Simulation summary

Crystal  Space group  Case  Theory  Remark  Result
gas-phase dissociative electron attachment e⁻ + EtCOMe → CH3CO⁻ + C2H5  -  parent molecule: 2-butanone  ωB97M-V//ωB97X-D3(BJ)  not checked against measurements  thermochemical onset at 0 K 3.13 eV
GaN  -  point defect Cu<sub>Ga</sub>  r²SCAN  the spin is unsure  number of unpaired electrons (q = +1) 3; number of unpaired electrons (q = 0) 2; number of unpaired electrons (q = -1) 1; number of unpaired electrons (q = -2) 0.0; Cu local moment for q = +1 (PAW sphere) 0.84 Bohr magnetons; Cu local moment for q = 0 (PAW sphere) 0.75 Bohr magnetons
amorphous phase of In-Ga-Zn-O with 1:3:6 cation stoichiometry  -  Zn atom (neighbours O at 1.88, 1.91, 1.95 and 2.32 Å; nearest metal Ga at 2.95 Å; 4.86 Å from the defect) at an O vacancy holding one H (charge 0; as H on metal; the missing O was bonded to 1 Ga and 3 Zn; nearest metals Ga at 1.8 Å, Zn at 2.0 Å, Zn at 2.0 Å, Zn at 2.6 Å and In at 3.3 Å)  LAK on r2SCAN geometries  a learned potential made the glass; this form is never the stable one in HSE06  s-channel spin population in the atom's projector augmented-wave sphere 0.002 electrons; on-site p spin magnetisation within the PAW radius 0.002 electrons; d-orbital spin population in the atom's PAW sphere 0.000 electrons
aqueous cleavage of the Si-Si bond of SiH3-SiH3 (a cluster model of silicon) by water (helped by F⁻)  -  3 extra explicit H2O, [etchant] = 1 M, direct route, no adduct  ωB97M-V/C-PCM//B3LYP-D4  this method missed its lab check  Gibbs energy change ΔG for forming the prereaction complex from the separated reactants at 25 °C 33.2 kJ mol⁻¹; relative free energy of the post-cleavage intermediate carrying a new group on its center (25 °C, sum of isolated reactants set to zero) 78.8 kJ mol⁻¹; ΔG(separated reactants → TS2) at 25 °C with 3 H transfers in TS2 85.3 kJ mol⁻¹; ΔG(separated reactants → product complex) at 25 °C -54.7 kJ mol⁻¹
LaSi<sub>2</sub>  I4<sub>1</sub>/amd  at stoichiometry  PBEsol + transition-state theory with r2SCAN vibrations  the same calculation in r2SCAN missed its lab check on diffusion in compounds; leaves out a mechanism that could be faster; a lower path may exist  E<sub>a</sub>(Si, ∥ c, 300 °C) for net transport, non-tracer 1.38 eV; log10 of the mass-transport (non-tracer) diffusion coefficient of Si along the c axis in cm²/s at 100 °C -19.9; log10 of the mass-transport (non-tracer) diffusion coefficient of Si along the c axis in cm²/s at 300 °C -13.5; log10 of the mass-transport (non-tracer) diffusion coefficient of Si along the c axis in cm²/s at 400 °C -11.7
the gas-phase dissociative ionization e⁻ + GeH2F → GeHF⁺ + H + 2 e⁻  -  -  r2SCAN-D4//ωB97X-D3(BJ)  not checked against measurements  thermochemical onset at 0 K 11.60 eV
an isolated pair of neutral Ar and Ag atoms  -  lowest electronic state found, relative to the separate atoms  scalar-relativistic Hartree-Fock  not checked against measurements  interaction energy ΔE<sub>int</sub> at 1.2 Å 56.08 eV; interaction energy ΔE<sub>int</sub> at 1.3 Å 38.32 eV; interaction energy ΔE<sub>int</sub> at 1.4 Å 26.26 eV; interaction energy ΔE<sub>int</sub> at 1.5 Å 18.01 eV; interaction energy ΔE<sub>int</sub> at 1.6 Å 12.39 eV; interaction energy ΔE<sub>int</sub> at 1.8 Å 5.974 eV
gas-phase dissociative electron attachment e⁻ + GaH3(SMe2) → GaH2(SMe2)⁻ (as loosely held pieces) + H  -  -  ωB97M-V//ωB97X-D3(BJ)  not checked against measurements  thermochemical onset at 0 K 2.62 eV
germanium dangling bond back-bonded to three germanium atoms near the interface of Al<sub>2</sub>O<sub>3</sub> with Ge(001)  -  0.7 Å into the Ge from interface 1, the upper (001) face of Ge against Al2O3, total charge +1, reaction: Ge-H → bare Ge + H in a nearby bond  HSE06  one path at one site in one model; the bonds that change differ from those named; an end point may not be fully relaxed; more than one step, with one saddle converged; not checked against measurements  energy of the transition state relative to the neutral passivated site alone and a hole at the valence edge of Ge 0.84 eV
amorphous phase of In-Ga-Zn-O with 2:1:1 cation stoichiometry  -  O atom (bonded to 2 In and 1 Ga; to 2 In, 1 Ga and 1 Zn without the defect; 1.36 Å from the defect) at interstitial H (charge -1; as a hydroxyl; nearest metals Zn at 2.1 Å, Zn at 2.3 Å, Ga at 2.3 Å, In at 2.7 Å and In at 3.0 Å)  HSE06 on r2SCAN geometries  such values missed their lab check; a learned potential made the glass; it may ionize in a larger cell; metals trap two of the electrons, and in HSE06 such forms are almost never as stable as charge +1  ¹⁷O quadrupolar coupling constant C_Q -2.39 MHz
Cu  Fm-3m  A step (close-packed, with a square microfacet) on the (111) surface, unreconstructed, one layer high, from the vicinal (223) surface with terraces 10.2 Å wide, for the Cu atom with 7 neighbours within 3.03 Å  PBEsol  -  outward relaxation perpendicular to the vicinal surface relative to the bulk-terminated position -0.13 angstrom; average relative bond-length change Δd/d<sub>bulk</sub> -1.8 %; centroid of the occupied d-projected DOS with respect to E<sub>F</sub> -2.41 eV
bare MgO(100) surface  -  reaction Mg(tfac)* + Htfac(g) → Mg(tfac)2* + H* (on O) (tfac = trifluoroacetylacetonate) at a top Mg atom (originally bonded to 5 O), 1.41 nm² surface cell  RPBE//r2SCAN+rVV10  not checked against measurements; a state may be metastable; crowded by its periodic images  ΔE<sub>uptake</sub> of the ligand -0.29 eV